First-principles data

* tetragonal LaRu2Si2N [I4/mmm, no. 139], (100) facet, 10.2 Å thick: DFT-PBEsol electron work function 4.29 eV
* Sr2Ag, thin film exposing the (101) face, ~10 Å thick, outermost Sr replaced by Ba: DFT-r2SCAN electron work function 2.30 eV
* orthorhombic V3Cu [Cmmm, no. 65], (010) facet, 9.7 Å thick: r2SCAN+D3(BJ) electron work function 4.51 eV
* CuGa2Te4 [I-42m], (101) surface, 5.2 Å film: DFT-PBEsol electron work function 5.21 eV
* PtAu3 [Pmmm], (110) surface, 4.6 Å film: TM electron work function 5.55 eV
* Mg8PdAu2 [Immm], (001) surface, 18.7 Å film: r2SCAN+SOC electron work function 3.87 eV
* hexagonal Mn3Ni [P6_3/mmc, no. 194], (10-10) facet, 4.3 Å thick: vdW-DF2 electron work function 5.17 eV
* Pd3Ni, thin film exposing the (0001) face, ~9 Å thick, outermost Pd replaced by Co: DFT-r2SCAN electron work function 4.76 eV
* tetragonal Ti2Ga3 [P4/m, no. 83], (110) facet, 8.8 Å thick: BEEF-vdW electron work function 3.90 eV
* MoPt5, thin film exposing the (010) face, roughly 12 angstroms thick: DFT-PBEsol electron work function 5.32 eV
* VSe5, sheet: DFT-PBEsol electron work function 4.55 eV
* orthorhombic Fe6Pt5Ni [Immm, no. 71], (001) facet, 11.2 Å thick: DFT-PBEsol electron work function 5.04 eV